Computed values

According to an optimally tuned hybrid (PBE-based), Sb2Se2S in No. 62 has a tuned share of exact exchange at short range of 24.2 % and a spread of the Wannier function that it's tuned on of 3.25 Å².

According to an optimally tuned hybrid (PBE-based), GeSiS4 in No. 82 has a tuned share of exact exchange at short range of 30.1 % and a spread of the Wannier function that it's tuned on of 1.93 Å².

According to an optimally tuned hybrid (PBE-based), LaCd3As3 in No. 63 has a tuned share of exact exchange at short range of 31.4 % and a spread of the Wannier function that it's tuned on of 3.96 Å².

According to an optimally tuned hybrid (PBE-based), Ag7CuB24O40 in No. 1 has a tuned share of exact exchange at short range of 37.4 % and a spread of the Wannier function that it's tuned on of 1.67 Å².

According to an optimally tuned hybrid (PBE-based), YSbSe3 in No. 11 has a tuned share of exact exchange at short range of 32.2 % and a spread of the Wannier function that it's tuned on of 2.51 Å².

According to an optimally tuned hybrid (PBE-based), Sr3SbBO3 in No. 194 has a tuned share of exact exchange at short range of 39.3 % and a spread of the Wannier function that it's tuned on of 4.06 Å².

At the an optimally tuned hybrid (PBE-based) level, pyrite-type GeN2 shows a tuned share of exact exchange at short range of 18.2 % and a spread of the Wannier function that it's tuned on of 1.92 Å².

According to an optimally tuned hybrid (PBE-based), scheelite-type SrMoO4 has a tuned share of exact exchange at short range of 22.9 % and a spread of the Wannier function that it's tuned on of 1.11 Å².